Relaxed structures from a DFT study of interstitial O near the interface of amorphous HfO2 on amorphous InGaZn4O7

They can include metastable forms and reference structures, such as a clean host or a free molecule. Learned potentials proposed many of the starting structures, and made any amorphous part.

A periodic cell (Ga11Hf40In11O158Zn44, charge -1, net moment 1 μB), relaxed in r2SCAN:
264
Lattice="11 0 0 0 11 0 0 0 26.5684" pbc="T T T"
O 4.385 8.605 0.149
O 10.946 7.113 0.545
O 2.952 6.457 0.666
In 1.5 2.49 0.892
O 6.759 8.956 0.936
O 9.719 9.488 0.881
Zn 7.339 7.092 1.124
Zn 0.167 10.765 1.079
O 6.168 5.536 1.303
O 1.275 4.469 1.428
Zn 5.834 1.809 1.503
Zn 2.884 8.349 1.49
O 1.886 9.958 1.507
O 5.167 10.972 1.541
In 7.984 10.499 1.603
O 10.834 1.56 2.015
Zn 4.409 5.928 2.006
Zn 3.337 0.044 2.236
Zn 10.158 7.924 2.197
O 7.759 1.444 2.291
O 2.62 1.855 2.566
O 5.273 3.317 2.553
Zn 5.554 9.086 2.554
O 8.858 4.104 2.689
Zn 6.883 4.339 2.698
Ga 9.268 2.341 2.792
O 8.425 7.246 2.763
O 4.243 7.742 2.889
Zn 1.451 5.26 3.129
O 3.404 5.372 3.647
O 0.088 6.552 3.626
O 7.086 9.918 3.586
Zn 0.927 1.809 3.712
In 3.74 3.158 3.893
O 10.276 9.21 3.946
In 8.999 5.73 4.117
O 4.038 10.525 4.051
O 1.278 3.654 4.263
Zn 5.869 0.178 4.406
O 9.9 1.84 4.522
O 7.055 4.901 4.601
Ga 3.598 7.006 4.643
O 2.197 8.348 4.571
Zn 8.275 8.786 4.6
Ga 0.407 7.966 4.776
Zn 10.244 10.949 4.863
O 5.269 1.961 4.977
O 1.345 0.352 5.101
Ga 2.756 10.017 5.203
Zn 6.505 3.322 5.472
O 8.232 7.217 5.689
O 5.047 7.38 5.706
O 2.808 3.016 5.8
Zn 0.918 4.75 5.881
O 9.942 4.99 5.877
Zn 9.58 3.044 6.12
Zn 6.486 6.125 6.103
O 8.955 10.329 6.178
O 2.378 6.047 6.26
O 6.046 10.785 6.431
Ga 1.449 1.594 6.569
O 0.115 7.895 6.578
Zn 4.739 1.329 6.73
O 7.814 2.386 6.771
O 5.384 4.419 6.817
Zn 5.345 8.952 6.784
O 3.278 9.425 6.915
Ga 7.728 0.461 6.956
O 0.394 3.059 6.955
Zn 3.493 4.629 7.06
In 9.437 6.621 7.336
O 2.972 1.049 7.486
Zn 10.429 9.59 7.454
O 0.241 0.426 7.596
Zn 2.062 7.599 7.588
O 7.594 5.546 7.978
In 6.593 3.662 8.416
O 6.331 8.349 8.404
O 5.27 2.025 8.505
Ga 2.635 10.444 8.476
Zn 0.601 3.909 8.721
O 10.669 5.602 8.741
O 7.718 0.276 8.771
O 2.599 4.081 8.829
O 9.424 8.409 8.763
O 1.312 9.158 8.752
O 3.341 7.103 9.059
Zn 3.333 2.299 9.219
Ga 0.232 0.958 9.356
Zn 5.757 0.539 9.617
In 6.707 6.479 9.616
Zn 4.638 8.404 9.556
O 4.175 10.286 9.623
O 10.639 2.608 9.809
In 7.742 9.355 9.795
O 2.011 0.785 9.874
O 5.34 4.897 10.015
Zn 8.287 1.375 10.413
O 7.376 3.137 10.417
In 3.285 5.503 10.351
In 10.96 8.969 10.365
O 10.112 10.912 10.353
Ga 10.261 5.941 10.47
O 8.413 6.14 10.892
O 6.077 8.006 10.917
O 4.084 2.105 11.052
O 0.511 7.119 11.12
O 6.914 10.996 11.102
Zn 5.578 3.37 11.352
O 8.952 8.892 11.518
In 3.31 10.999 11.537
Zn 8.413 4.282 11.644
O 10.407 4.561 11.72
Zn 10.775 2.629 11.751
O 1.591 9.759 11.923
O 2.281 4.604 12.003
Zn 2.104 7.915 12.149
O 3.743 6.836 12.161
Zn 9.415 10.662 12.234
O 9.083 1.617 12.298
Zn 2.73 2.697 12.366
Zn 8.289 7.406 12.549
Ga 5.165 7.95 12.613
O 4.697 9.744 12.596
Zn 6.376 10.778 12.937
O 1.017 1.831 12.966
Zn 0.573 5.463 13.037
O 5.154 4.014 13.161
O 3.692 0.947 13.471
Zn 3.499 5.176 13.541
O 6.553 7.031 13.453
O 8.181 4.115 13.574
Zn 1.049 10.875 13.689
O 6.537 1.617 13.787
O 1.395 7.123 13.775
Ga 8.266 2.281 13.865
O 9.541 6.681 13.887
O 10.213 9.989 13.869
Zn 6.478 5.089 13.992
Zn 10.755 8.134 14.308
O 7.162 9.594 14.287
O 2.949 3.246 14.357
O 10.943 4.286 14.625
Zn 4.08 10.276 14.606
Hf 4.797 2.253 14.657
O 4.523 8.227 14.738
O 2.182 9.736 14.883
Hf 1.149 2.712 14.971
O 9.31 1.529 15.182
Hf 9.286 5.265 15.334
O 3.124 5.768 15.413
Hf 2.58 7.72 15.417
Hf 8.745 10.333 15.365
Hf 6.513 7.846 15.542
O 0.986 0.877 15.601
O 7.269 5.895 15.628
O 4.766 0.706 16.018
O 5.109 3.775 16.027
O 8.469 8.355 16.12
O 8.208 3.761 16.234
O 0.645 7.947 16.151
O 7.537 0.462 16.546
O 10.253 10.007 16.617
O 1.854 3.321 16.801
Hf 1.311 10.286 16.859
O 5.374 6.571 17.019
O 5.873 9.108 17.02
Hf 3.4 4.65 17.094
O 9.82 6.03 17.12
Hf 8.734 2.066 17.222
O 2.899 8.778 17.191
Hf 6.607 4.71 17.376
Hf 10.101 8.037 17.462
Hf 5.842 0.077 17.663
O 1.948 0.7 18.082
O 10.259 3.517 18.058
Hf 4.465 7.928 18.195
O 10.155 1.033 18.3
O 7.241 2.853 18.328
O 2.971 6.226 18.309
Hf 0.913 2.309 18.514
O 4.885 4.266 18.493
O 0.33 9.393 18.645
O 7.685 5.801 18.738
O 8.75 8.659 18.919
O 7.49 0.282 19.012
O 4.72 9.885 18.97
O 5.084 1.49 19.209
O 2.308 3.794 19.229
Hf 9.568 5.108 19.18
O 0.281 6.84 19.314
Hf 9.357 10.601 19.569
O 5.635 7.424 19.835
Hf 4.184 3.228 20.082
Hf 1.839 5.668 20.082
Hf 7.205 1.982 20.322
Hf 7.659 7.694 20.308
O 8.652 3.627 20.369
Hf 1.065 8.768 20.375
O 0.63 1.99 20.518
O 2.753 7.569 20.609
O 2.388 10.309 20.568
Hf 4.348 10.969 20.562
O 10.947 4.669 20.731
O 8.98 1.112 20.851
O 8.975 6.396 20.937
O 5.892 3.41 21.108
O 10.874 10.338 21.058
O 3.327 1.668 21.19
O 3.574 5 21.185
O 8.348 9.507 21.285
O 6.156 0.513 21.434
Hf 10.009 2.734 21.569
Hf 4.684 7.371 21.673
Hf 1.578 0.71 21.85
O 4.697 9.44 21.897
O 10.953 7.981 22.06
O 6.699 7.985 22.172
O 1.405 5.936 22.31
Hf 10.216 5.89 22.471
O 5.74 5.872 22.632
O 7.853 2.532 22.662
Hf 6.573 10.041 22.737
Hf 9.877 9.862 22.852
O 10.839 1.151 22.95
O 1.739 3.255 22.984
Hf 6.541 4.059 22.977
O 1.639 9.717 23.015
Hf 2.964 4.68 23.139
O 10.295 3.939 23.19
O 8.27 5.484 23.442
O 3.567 7.274 23.367
Hf 1.537 7.706 23.463
O 8.277 10.889 23.55
O 4.624 3.473 23.639
O 2.357 0.987 23.796
O 8.83 8.265 23.785
Hf 7.101 7.073 24.104
O 5.725 0.584 24.229
Hf 0.543 2.456 24.509
O 10.954 6.719 24.472
O 6.044 8.883 24.519
Hf 7.751 1.492 24.674
O 10.775 9.671 24.741
Hf 4.064 1.874 24.864
Zn 9.136 4.132 24.888
O 2.462 5.664 24.857
O 7.184 3.568 24.972
Hf 1.842 10.421 25.019
O 9.544 2.083 25.106
O 5.59 6.098 25.246
O 2.14 8.397 25.29
Hf 3.907 7.15 25.492
O 2.402 2.888 25.621
O 10.976 4.111 25.708
Hf 9.842 8.1 25.655
O 3.666 0.014 25.768
O 8.176 7.007 25.913
O 0.822 0.867 26.07
Hf 5.558 10.17 26.096
O 7.313 0.332 26.299
Zn 5.913 4.384 26.274
O 5.137 2.569 26.379
Hf 1.081 5.643 26.383

A periodic cell (Ga11Hf40In11O158Zn44, charge -1, net moment 1 μB), relaxed in r2SCAN:
264
Lattice="11 0 0 0 11 0 0 0 26.5684" pbc="T T T"
O 4.378 8.604 0.134
O 10.937 7.107 0.531
O 2.931 6.483 0.643
In 1.502 2.484 0.894
O 6.756 8.926 0.926
O 9.722 9.477 0.887
Zn 7.312 7.041 1.107
Zn 0.158 10.771 1.09
O 6.101 5.46 1.331
O 1.3 4.474 1.371
Zn 5.875 1.761 1.498
Zn 2.867 8.375 1.474
O 1.883 9.983 1.504
In 7.986 10.463 1.613
O 5.17 10.944 1.559
O 10.825 1.56 2.01
Zn 4.362 5.999 1.989
Zn 10.131 7.914 2.193
Zn 3.339 0.049 2.272
O 7.761 1.417 2.292
O 2.627 1.859 2.554
Zn 5.572 9.061 2.56
O 5.323 3.179 2.746
O 8.845 4.088 2.7
Zn 6.885 4.354 2.727
O 8.412 7.186 2.706
Ga 9.262 2.329 2.796
O 4.215 7.776 2.884
Zn 1.381 5.264 3.079
O 3.402 5.395 3.615
O 0.073 6.598 3.599
O 7.091 9.89 3.592
Zn 0.902 1.849 3.719
In 3.554 3.225 3.969
O 10.255 9.242 3.975
In 9.007 5.747 4.118
O 4.029 10.573 4.098
O 1.341 3.677 4.188
Zn 5.884 0.178 4.377
O 9.904 1.847 4.528
O 7.057 4.955 4.589
O 2.192 8.358 4.57
Ga 3.585 7.004 4.666
Zn 8.291 8.874 4.72
O 5.426 2.035 4.766
Ga 0.4 7.994 4.769
Zn 10.28 10.973 4.932
O 1.365 0.371 5.114
Ga 2.753 10.014 5.233
Zn 6.562 3.378 5.504
O 8.258 7.232 5.696
O 5.066 7.444 5.669
Zn 0.973 4.731 5.801
O 9.986 4.999 5.859
O 3.142 2.829 5.994
Zn 9.642 3.053 6.124
Zn 6.491 6.184 6.096
O 2.439 6.022 6.231
O 8.906 10.351 6.182
O 5.97 10.914 6.413
Zn 4.625 1.531 6.614
Ga 1.548 1.604 6.585
O 0.134 7.904 6.578
O 7.852 2.43 6.776
O 5.454 4.487 6.821
Zn 5.314 9.02 6.777
Ga 7.684 0.517 6.945
O 0.489 3.08 6.913
O 3.254 9.362 6.934
Zn 3.53 4.561 7.06
In 9.47 6.618 7.336
Zn 10.439 9.602 7.477
O 0.208 0.457 7.572
O 2.973 0.939 7.567
Zn 2.072 7.585 7.571
O 7.65 5.56 8.005
In 6.614 3.686 8.429
O 6.319 8.384 8.378
O 5.268 2.064 8.452
Ga 2.628 10.387 8.526
Zn 0.638 3.914 8.7
O 10.71 5.611 8.741
O 7.688 0.296 8.754
O 2.629 4.07 8.842
O 9.414 8.419 8.762
O 1.271 9.152 8.764
O 3.315 7.111 9.072
Zn 3.327 2.263 9.215
Ga 0.228 0.957 9.341
Zn 4.644 8.386 9.541
Zn 5.728 0.555 9.558
In 6.739 6.496 9.613
O 4.173 10.265 9.653
O 10.662 2.623 9.785
In 7.732 9.381 9.781
O 1.987 0.77 9.924
O 5.364 4.918 10.02
In 3.302 5.495 10.347
O 10.085 10.927 10.34
Zn 8.268 1.37 10.413
O 7.382 3.142 10.422
In 10.935 8.974 10.387
Ga 10.276 5.93 10.467
O 8.431 6.144 10.9
O 6.087 8.013 10.902
O 4.094 2.1 11.044
O 6.882 0.011 11.078
O 0.493 7.126 11.143
Zn 5.58 3.37 11.346
O 8.934 8.912 11.518
In 3.308 10.992 11.55
Zn 8.423 4.283 11.646
Zn 10.786 2.621 11.727
O 10.416 4.553 11.72
O 1.582 9.749 11.936
O 2.288 4.605 12.003
Zn 2.106 7.905 12.139
O 3.751 6.835 12.157
Zn 9.417 10.675 12.236
O 9.084 1.625 12.293
Zn 2.732 2.695 12.356
Zn 8.297 7.412 12.545
Ga 5.172 7.949 12.597
O 4.699 9.738 12.607
Zn 6.38 10.779 12.92
O 1.017 1.833 12.965
Zn 0.581 5.459 13.033
O 5.159 4.013 13.159
O 6.556 7.036 13.446
O 3.695 0.946 13.473
Zn 3.502 5.173 13.541
O 8.185 4.119 13.576
Zn 1.05 10.874 13.687
O 6.54 1.616 13.785
O 1.401 7.12 13.775
Ga 8.267 2.283 13.86
O 9.54 6.687 13.889
O 10.211 9.99 13.869
Zn 6.48 5.094 13.983
Zn 10.762 8.136 14.299
O 7.159 9.6 14.285
O 2.953 3.245 14.354
O 10.946 4.288 14.627
Zn 4.087 10.273 14.609
Hf 4.8 2.253 14.654
O 4.523 8.224 14.75
O 2.184 9.739 14.886
Hf 1.151 2.712 14.966
O 9.305 1.53 15.181
Hf 9.286 5.265 15.326
O 3.126 5.767 15.414
Hf 2.581 7.719 15.412
Hf 8.743 10.334 15.365
Hf 6.512 7.848 15.537
O 0.982 0.879 15.602
O 7.266 5.896 15.623
O 4.769 0.707 16.019
O 5.11 3.774 16.028
O 0.644 7.948 16.146
O 8.465 8.358 16.121
O 8.206 3.765 16.236
O 7.539 0.46 16.555
O 10.251 10.007 16.618
O 1.857 3.318 16.801
Hf 1.309 10.282 16.854
O 5.376 6.566 17.02
O 5.875 9.106 17.023
Hf 3.401 4.649 17.092
O 9.814 6.027 17.116
Hf 8.734 2.07 17.22
O 2.895 8.773 17.191
Hf 6.606 4.712 17.372
Hf 10.1 8.033 17.456
Hf 5.84 0.075 17.664
O 1.946 0.693 18.084
O 10.26 3.514 18.056
Hf 4.464 7.927 18.19
O 10.148 1.03 18.303
O 7.24 2.851 18.329
O 2.969 6.222 18.314
Hf 0.913 2.302 18.511
O 4.885 4.265 18.493
O 0.334 9.383 18.64
O 7.684 5.809 18.742
O 8.753 8.653 18.922
O 7.48 0.273 19.022
O 4.714 9.883 18.971
O 5.085 1.487 19.213
O 2.305 3.788 19.231
Hf 9.571 5.107 19.175
O 0.269 6.824 19.305
Hf 9.349 10.598 19.568
O 5.624 7.411 19.832
Hf 4.181 3.223 20.075
Hf 1.832 5.664 20.079
Hf 7.201 1.977 20.323
Hf 7.653 7.672 20.292
O 8.649 3.621 20.369
Hf 1.062 8.773 20.373
O 0.626 1.981 20.515
O 2.738 7.561 20.622
O 2.386 10.308 20.584
Hf 4.349 10.964 20.566
O 10.944 4.661 20.728
O 8.973 1.106 20.856
O 8.968 6.385 20.941
O 5.885 3.405 21.112
O 10.863 10.333 21.053
O 3.328 1.667 21.188
O 3.567 4.992 21.192
O 8.331 9.499 21.29
O 6.153 0.509 21.446
Hf 10.009 2.728 21.562
Hf 4.677 7.351 21.671
Hf 1.58 0.72 21.86
O 4.708 9.425 21.885
O 10.949 7.972 22.05
O 6.697 7.953 22.161
O 1.397 5.92 22.312
Hf 10.209 5.881 22.471
O 7.844 2.521 22.669
O 5.716 5.858 22.661
Hf 6.592 10.009 22.71
Hf 9.886 9.851 22.855
O 10.835 1.139 22.958
O 1.713 3.215 22.958
Hf 6.525 4.04 22.981
O 1.597 9.722 23.019
Hf 2.938 4.64 23.132
O 10.281 3.932 23.184
O 8.25 5.46 23.449
O 3.564 7.31 23.366
Hf 1.533 7.702 23.451
O 8.274 10.87 23.553
O 4.606 3.456 23.658
O 2.388 0.968 23.799
O 8.825 8.246 23.778
Hf 7.094 7.06 24.101
O 5.715 0.603 24.264
Hf 0.518 2.455 24.516
O 10.949 6.716 24.461
O 6.052 8.884 24.508
Hf 7.745 1.47 24.669
O 2.465 5.661 24.832
O 10.754 9.671 24.754
Hf 4.054 1.862 24.897
Zn 9.109 4.125 24.883
O 7.149 3.536 24.98
Hf 1.83 10.419 25.025
O 9.529 2.083 25.114
O 5.588 6.105 25.274
O 2.12 8.395 25.284
Hf 3.896 7.157 25.476
O 2.378 2.893 25.603
O 10.951 4.12 25.687
Hf 9.832 8.09 25.655
O 3.656 0.01 25.793
O 8.167 6.982 25.909
O 0.809 0.87 26.063
Hf 5.556 10.16 26.095
Zn 5.875 4.375 26.246
O 7.305 0.329 26.318
Hf 1.071 5.648 26.348
O 5.072 2.591 26.473

A periodic cell (Ga11Hf40In11O158Zn44), relaxed in r2SCAN:
264
Lattice="11 0 0 0 11 0 0 0 26.5684" pbc="T T T"
O 4.377 8.598 0.175
O 10.948 7.101 0.559
O 2.939 6.463 0.686
In 1.455 2.505 0.852
O 6.774 8.948 0.909
O 9.723 9.469 0.86
Zn 0.171 10.746 1.043
Zn 7.342 7.087 1.115
O 6.171 5.536 1.318
Zn 5.985 1.735 1.354
O 1.265 4.465 1.482
Zn 2.855 8.353 1.487
O 5.16 10.952 1.529
O 1.864 9.958 1.576
In 8.005 10.472 1.59
O 10.852 1.539 2.009
Zn 4.419 5.976 1.983
Zn 3.339 0.068 2.187
Zn 10.167 7.906 2.186
O 7.828 1.399 2.313
O 2.621 1.895 2.515
O 5.469 3.201 2.486
Zn 5.53 9.102 2.502
O 8.922 4.099 2.712
Zn 6.96 4.354 2.677
Ga 9.308 2.33 2.809
O 8.43 7.235 2.78
O 4.242 7.742 2.908
Zn 1.502 5.231 3.182
O 3.44 5.319 3.636
O 7.058 9.909 3.568
Zn 0.983 1.672 3.66
In 3.909 3.119 3.734
O 0.116 6.497 3.677
O 10.255 9.166 3.914
O 4.016 10.589 4.034
In 9.029 5.711 4.143
Zn 5.854 0.195 4.39
O 1.26 3.575 4.441
O 9.941 1.833 4.537
Zn 8.227 8.694 4.484
O 7.062 4.901 4.6
Ga 3.608 6.992 4.632
O 2.202 8.334 4.567
Ga 0.409 7.963 4.771
Zn 10.171 10.915 4.794
O 5.234 2.007 5.019
O 1.279 0.271 5.088
O 2.4 2.965 5.228
Ga 2.75 10.016 5.169
Zn 6.488 3.36 5.514
O 8.246 7.208 5.689
O 5.026 7.354 5.747
O 9.958 4.988 5.919
Zn 9.598 3.044 6.135
Zn 0.918 4.839 6.053
Zn 6.519 6.135 6.112
O 8.931 10.358 6.163
O 2.383 6.094 6.265
O 6.045 10.804 6.406
Ga 1.336 1.522 6.546
O 0.109 7.934 6.578
Zn 4.749 1.311 6.756
O 7.81 2.409 6.774
Zn 5.367 8.967 6.758
O 5.371 4.488 6.881
O 3.288 9.479 6.89
Ga 7.719 0.483 6.957
O 0.421 3.057 6.994
O 2.935 1.147 7.397
In 9.434 6.636 7.362
Zn 10.332 9.612 7.413
Zn 3.71 5.265 7.467
O 0.234 0.378 7.632
Zn 2.028 7.696 7.553
O 7.621 5.55 7.999
In 6.603 3.669 8.44
O 6.358 8.349 8.366
Ga 2.651 10.504 8.444
O 5.269 2.028 8.51
O 10.694 5.614 8.74
O 7.718 0.285 8.77
Zn 0.642 3.919 8.771
O 3.499 6.918 8.843
O 9.431 8.429 8.756
O 1.432 9.133 8.813
O 2.616 4.163 8.891
Zn 3.347 2.373 9.197
Ga 0.248 0.971 9.379
Zn 4.636 8.384 9.461
Zn 5.754 0.549 9.634
In 6.726 6.48 9.633
O 4.187 10.272 9.585
O 2.047 0.816 9.825
O 10.657 2.619 9.824
In 7.729 9.362 9.799
O 5.348 4.907 10.043
In 10.973 8.979 10.338
Zn 8.285 1.377 10.426
O 7.382 3.143 10.425
In 3.296 5.532 10.447
O 10.129 10.916 10.356
Ga 10.288 5.953 10.476
O 8.437 6.153 10.892
O 6.05 8.024 10.875
O 4.085 2.117 11.039
O 6.915 0.002 11.105
O 0.555 7.135 11.085
Zn 5.584 3.367 11.373
In 3.325 0.009 11.516
O 8.957 8.895 11.504
Zn 8.429 4.295 11.645
O 10.426 4.575 11.723
Zn 10.774 2.641 11.772
O 1.587 9.809 11.921
O 2.29 4.611 12.074
O 3.717 6.903 12.103
Zn 2.078 7.972 12.186
Zn 9.429 10.659 12.235
O 9.087 1.617 12.299
Zn 2.745 2.685 12.393
Zn 8.304 7.419 12.557
Ga 5.166 7.969 12.59
O 4.702 9.761 12.588
Zn 6.378 10.793 12.945
O 1.019 1.84 12.974
Zn 0.573 5.462 13.071
O 5.144 4.026 13.172
O 6.552 7.039 13.423
O 3.702 0.96 13.455
O 8.183 4.12 13.567
Zn 3.486 5.14 13.61
Zn 1.048 10.884 13.693
O 6.538 1.629 13.786
O 1.392 7.131 13.783
Ga 8.269 2.287 13.868
O 9.548 6.681 13.887
O 10.211 9.989 13.872
Zn 6.482 5.1 13.978
Zn 10.749 8.139 14.329
O 7.162 9.595 14.281
O 2.948 3.227 14.395
O 10.933 4.285 14.637
Zn 4.072 10.279 14.594
Hf 4.8 2.249 14.676
O 4.518 8.218 14.717
O 2.181 9.735 14.882
Hf 1.135 2.707 14.987
O 9.314 1.535 15.183
Hf 9.278 5.27 15.343
O 3.108 5.768 15.437
Hf 2.579 7.725 15.426
Hf 8.742 10.337 15.366
Hf 6.505 7.851 15.532
O 0.982 0.87 15.605
O 7.26 5.9 15.617
O 4.759 0.695 16.015
O 5.1 3.773 16.04
O 8.465 8.355 16.114
O 8.197 3.765 16.233
O 0.643 7.951 16.16
O 7.529 0.468 16.54
O 10.244 10.009 16.621
O 1.833 3.323 16.816
Hf 1.306 10.283 16.867
O 5.37 6.569 17.018
O 5.868 9.104 17.012
Hf 3.387 4.642 17.119
O 9.812 6.031 17.129
Hf 8.728 2.07 17.224
O 2.898 8.778 17.194
Hf 6.596 4.712 17.376
Hf 10.089 8.039 17.463
Hf 5.838 0.071 17.663
O 1.94 0.699 18.087
O 10.245 3.516 18.067
Hf 4.463 7.921 18.198
O 10.147 1.032 18.301
O 7.235 2.854 18.33
O 2.968 6.226 18.324
Hf 0.903 2.307 18.518
O 4.88 4.263 18.504
O 0.32 9.389 18.648
O 7.675 5.802 18.744
O 8.741 8.655 18.923
O 7.487 0.276 19.006
O 4.727 9.875 18.971
O 5.082 1.484 19.213
O 2.305 3.792 19.236
Hf 9.555 5.104 19.19
O 0.281 6.837 19.334
Hf 9.353 10.597 19.565
O 5.624 7.411 19.841
Hf 4.179 3.222 20.092
Hf 1.835 5.663 20.096
Hf 7.195 1.972 20.314
Hf 7.649 7.683 20.307
O 8.637 3.622 20.383
Hf 1.054 8.754 20.377
O 0.617 1.986 20.522
O 2.742 7.561 20.628
O 2.381 10.298 20.553
Hf 4.341 10.958 20.56
O 10.932 4.661 20.745
O 8.97 1.104 20.853
O 8.966 6.391 20.942
O 5.89 3.4 21.114
O 10.865 10.326 21.058
O 3.317 1.656 21.186
O 3.575 5 21.196
O 8.336 9.501 21.292
O 6.151 0.501 21.434
Hf 9.997 2.724 21.574
Hf 4.675 7.359 21.677
Hf 1.568 0.696 21.832
O 4.687 9.429 21.899
O 10.938 7.969 22.072
O 6.691 7.972 22.174
O 1.397 5.927 22.322
Hf 10.209 5.877 22.472
O 7.848 2.512 22.681
O 5.733 5.864 22.655
Hf 6.562 10.028 22.733
Hf 9.859 9.847 22.845
O 10.831 1.136 22.949
O 1.738 3.26 22.979
Hf 6.538 4.05 22.977
O 1.648 9.701 22.997
O 10.294 3.921 23.21
Hf 2.965 4.682 23.152
O 8.267 5.469 23.441
O 3.555 7.254 23.374
Hf 1.526 7.698 23.466
O 4.622 3.462 23.632
O 8.263 10.862 23.578
O 2.347 0.984 23.777
O 8.818 8.246 23.791
Hf 7.092 7.053 24.103
O 5.715 0.561 24.232
Hf 0.539 2.452 24.486
O 10.954 6.696 24.488
O 6.021 8.858 24.523
Hf 7.749 1.495 24.661
O 10.778 9.642 24.724
Hf 4.052 1.863 24.844
Zn 9.134 4.123 24.904
O 2.464 5.653 24.885
O 7.18 3.566 24.981
Hf 1.832 10.415 24.986
O 9.538 2.071 25.111
O 5.58 6.094 25.267
O 2.141 8.399 25.291
Hf 3.899 7.15 25.493
O 2.393 2.882 25.602
Hf 9.841 8.074 25.643
O 10.98 4.082 25.748
O 3.65 10.998 25.76
O 8.182 6.971 25.915
O 0.815 0.851 26.054
Hf 5.541 10.159 26.077
O 7.254 0.396 26.344
Zn 5.894 4.378 26.276
O 5.112 2.572 26.354
Hf 1.081 5.627 26.407
